BiSnMoO6 (P42nm) by r2SCAN+U → effective density of states in the valence band at room temperature 3.7e+19 cm^-3, splitting between the top valence band and the next same-spin band 0.89 eV, absolute VBM↑–VBM↓ separation 0.63 eV
KAlTe2 (C2/c) by r2SCAN+rVV10 → calculated band gap 2.48 eV
sodium titanium selenide Na$_2$TiSe$_3$ (#11) by DFT (r2SCAN) → electron effective mass along [010] 0.74 mₑ, m$_e$* at 2° from [10$\bar{1}$] 22 mₑ, m$_e$* at 20° from [101] 39 mₑ
Ca-Ag-Zn compound Ca$_2$AgZn$_3$ (#69) by DFT (r2SCAN) → calculated band gap 0.00 eV
sodium molybdenum bromide Na$_2$MoBr$_6$ (#148) by r2SCAN+U+rVV10 → shortest Mo–Br bond length 2.57 Å, shortest Na–Br bond length 2.91 Å
Y-Pd compound Y$_3$Pd$_7$ (#12) by DFT (r2SCAN) → shear modulus G 44.9 GPa, Young's modulus 120 GPa, ν 0.34, mass density 9.32 g/cm3, inverse volume compressibility 121 GPa, A^U 0.60
zirconium titanium telluride Zr$_2$TiTe$_6$ (#12) by r2SCAN+rVV10 → unscreened Drude plasma energy 2.11 eV, minimum unscreened ħω_p over polarizations 1.42 eV, lowest plasmon energy 17.23 eV, percentage of solar radiation absorbed by an opaque slab 58 %, luminous transmittance of a 10 nm thick film 52 %, bandwidth of hyperbolic dispersion 0.02 eV
barium calcium iridium oxide BaCa$_2$IrO$_5$ (#71) by DFT (r2SCAN) → mean Ba Bader volume 23.0 Å^3, mean Ca Bader volume 11.8 Å^3, mean Ir Bader volume 11.6 Å^3, mean O Bader volume 13.4 Å^3
Cu$_2$GaAsSe$_4$ (#121) by DFT (r2SCAN) → electron DOS effective mass 0.75 mₑ, effective density of states at the conduction band edge at room temperature 1.6e+19 cm^-3, CB1–CB2 separation 0.80 eV, hole eff. mass 0.71 mₑ, m*$_{DOS}$,h 1.8 mₑ, effective density of states in the valence band at room temperature 6.2e+19 cm^-3
Rb2YbNb2O7 (I4/mmm) by DFT (r2SCAN) → Re(ε) at 633 nm 3.9, imaginary dielectric function ε$_2$(633 nm) 0.56
HfCuSiP (#129) by DFT (r2SCAN) → absorption cross section per unit volume of a small sphere in water from 400 to 700 nm 12 μm²/μm³, absorption cross section per unit volume of a small sphere in water from 700 to 1350 nm 5.1 μm²/μm³
cesium nickel oxide CsNiO$_2$ (#15) by r2SCAN+U shifted to the HSE06 gap → optical absorption edge at 1 μm⁻¹ (direct transitions only) 3.27 eV, calculated blueshift of the absorption onset from the bandgap 0.02 eV, optical absorption edge at 10 μm⁻¹ (direct transitions only) 3.28 eV, direct absorption coefficient at 589 nm 0.00 per μm, theoretical maximum power conversion efficiency of a 0.5 μm thick solar cell from direct absorption 2.4 %